Crystal & Symmetry & Functional & Result \\
\hline
Fe2Y2C3 & C2/m & r2SCAN & mean atomic volume 13.2 Å^3/atom \\
Sc2AuGa3 & Pmm2 & r2SCAN & elastic modulus c44 65.4 GPa; elastic modulus c55 63.4 GPa; elastic modulus c66 62.2 GPa \\